{"compound": "AuCuPdSn", "space_group": "Ama2", "method": "r²SCAN", "formation energy [eV per atom]": -0.2}
{"compound": "NiPdAu2In", "space_group": "P3m1", "method": "mTASK", "calculated band gap [eV]": 0.0}
{"compound": "BaSrMgGa2Sb4", "space_group": "Cm", "method": "SevenNet-l3i5 (machine-learned potential)", "remark": "doubtful: it relaxed to a cell whose proportions differ from the given one's by over 8%", "lowest optical phonon at the zone centre (negative if imaginary) [cm⁻¹]": 36.97}
{"compound": "Mg2MoO5", "space_group": "Cmcm", "method": "GGA-PBEsol", "hole mass (harmonic mean over directions) [m_e]": 1.755}
{"compound": "VNi", "space_group": "Pm-3m", "method": "r²SCAN+rVV10", "volume [Å³ per atom]": 12}
{"compound": "C7H5P", "space_group": "Pc", "system": "1 GPa", "method": "rVV10", "calculated smallest direct gap [eV]": 2.843}
{"compound": "CoPd4In3", "space_group": "P2/m", "system": "biaxial ε∥ = +1.6%, (001) plane", "method": "PET-OMat-S (machine-learned potential)", "energy relative to the unstrained cell [meV/atom]": 2.398, "mean in-plane stress, positive in tension [GPa]": 1.519}
{"compound": "Co3NiAl2", "space_group": "Cm", "method": "TM", "density of states within about 0.2 eV of the Fermi level [states/eV per atom]": 0.893, "spin polarisation near the Fermi level [%]": -45.19, "largest spin moment on one atom [μB]": 1.299}
{"compound": "Zr2CuAsP", "space_group": "P3m1", "system": "7.5 GPa", "method": "GGA-PBEsol", "density of states within about 0.2 eV of the Fermi level [states/eV per atom]": 0.487}
{"compound": "BaMnS2O8", "space_group": "R-3", "method": "PBEsol+DMFT", "largest lasting moment of a d shell in the paramagnet [μB]": 4.871, "largest instantaneous moment of a d shell [μB]": 4.884}
{"compound": "MgIn2SnN4", "space_group": "Pmm2", "method": "PET-OMAD-S (machine-learned potential)", "formation energy [eV per atom]": -0.1}
{"compound": "LaMnSiN", "space_group": "P4/nmm", "system": "AFM, alternating (001) planes", "method": "r²SCAN", "density of states within about 0.4 eV of the Fermi level [states/eV per atom]": 0.530, "largest spin moment on one atom [μB]": 2.440, "energy relative to the ferromagnetic start [meV per Mn atom]": -7.85}